Within TPSS, CsNO2 (P3121) is found to have a heat of formation of -0.87 eV per atom. Experimentally, CsNO2 (cubic, Pm-3m) has a formation enthalpy of -369.4 kJ/mol (298 K).
MgTiCuGa (Pmmm, no. 47) was studied in PET-OMat-S (machine-learned potential), where its heat of formation equals -0.20 eV per atom.
Within r2SCAN, Cd3Mg3S2Te4 (Pm) is found to have a heat of formation of -0.89 eV per atom.
Ca6TaSO7 (F-43m, no. 216) was studied in MS-PBEl (remark: doubtful: it includes the strain energy of another functional's geometry), where its heat of formation equals -2.60 eV per atom.
Within PET-OMat-S (machine-learned potential), ordered ScAs0.75P0.25 (Pm-3m, no. 221) is found to have a heat of formation of -1.39 eV per atom.
Within RPA@r2SCAN, zinc-blende hafnium(III) nitride is found to have a heat of formation of -1.43 eV per atom. In the lab, HfN (B1, Fm-3m) shows a formation enthalpy of -1.91 eV/atom (298 K).
Within PET-OMat-S (machine-learned potential), K3NaAg2SbBi (Imm2, no. 44) is found to have a heat of formation of -0.35 eV per atom.
Within PET-OMat-S (machine-learned potential), ScAgGa (P-62m, no. 189) is found to have a heat of formation of -0.40 eV per atom.
Within LDA, RhPt5 (Cmmm, no. 65) (remark: doubtful: it includes the strain energy of another functional's geometry) is found to have a heat of formation of 0.02 eV per atom.
Within PET-OMat-S (machine-learned potential), AgCd5 (I4/mcm, no. 140) is found to have a heat of formation of -0.01 eV per atom.
Within PBEsol, LaPdIn (P-6m2, no. 187) is found to have a heat of formation of -0.69 eV per atom.
Zr2Co3NiSi4 (C222, no. 21) was studied in BEEF-vdW (remark: doubtful: it includes the strain energy of another functional's geometry), where its heat of formation equals -0.76 eV per atom.
Ni5GeAs (P4/mmm, no. 123) was studied in PBEsol, where its heat of formation equals -0.30 eV per atom.
ordered Sn1.5Ge3.5C3 (R3m, no. 160) was studied in MACE-MPA-0 (machine-learned potential), where its heat of formation equals 0.55 eV per atom.
Within SevenNet-l3i5 (machine-learned potential), AgPAsN (C2) (C2 order with 36% unlike pairs) is found to have a heat of formation of 0.09 eV per atom.
Within mBEEF, Ti6C5S (C2/m, no. 12) (remark: doubtful: it includes the strain energy of another functional's geometry) is found to have a heat of formation of -0.98 eV per atom.
In5BP3Sb3 (P3m1, no. 156) was studied in WC (remark: doubtful: it includes the strain energy of another functional's geometry), where its heat of formation equals 0.05 eV per atom.
Within r2SCAN, NiPt3S4 (Fmmm, no. 69) is found to have a heat of formation of -0.51 eV per atom.
La3Tl4Sn2 (C2/m, no. 12) was studied in PET-OMat-S (machine-learned potential), where its heat of formation equals -0.48 eV per atom.
Within vdW-DF, Ti3Ru (Fm-3m, no. 225) (remark: doubtful: it includes the strain energy of another functional's geometry) is found to have a heat of formation of -0.30 eV per atom.
Ti2Mo2Ru (I4/mmm, no. 139) was studied in LDA (remark: doubtful: it includes the strain energy of another functional's geometry), where its heat of formation equals -0.42 eV per atom.
Within r2SCAN, CaCdCu4O6 (P21/m) is found to have a heat of formation of -1.20 eV per atom.
Within r2SCAN, Co2Sn (P63/mmc) is found to have a heat of formation of 0.28 eV per atom.
ZnInPSe (R3m, no. 160) was studied in r2SCAN, where its heat of formation equals -0.60 eV per atom.
Within AM05, Hg3SSe2 (P3m1, no. 156) (remark: doubtful: it includes the strain energy of another functional's geometry) is found to have a heat of formation of -0.22 eV per atom.
Within LDA, Ba3MoSe6 (C2/m, no. 12) (remark: doubtful: it includes the strain energy of another functional's geometry) is found to have a heat of formation of -1.16 eV per atom.
As4TeO7 (P-1, no. 2) was studied in r2SCAN+D3(BJ), where its heat of formation equals -1.04 eV per atom.
Cd2SnSiAs2Sb2 (P1, no. 1) was studied in PBEsol, where its heat of formation equals -0.01 eV per atom.
Within r2SCAN, AlIn2N2P (Imm2, no. 44) is found to have a heat of formation of -0.43 eV per atom.
Within PBEsol, NbMo3CN3 (P3m1, no. 156) is found to have a heat of formation of -0.62 eV per atom.
NbWRu2Rh2 (Imm2) was studied in TM (remark: doubtful: it includes the strain energy of another functional's geometry), where its heat of formation equals 0.13 eV per atom.
Within LDA, As2NbTe3 (P-3m1, no. 164) (remark: doubtful: it includes the strain energy of another functional's geometry) is found to have a heat of formation of 0.15 eV per atom.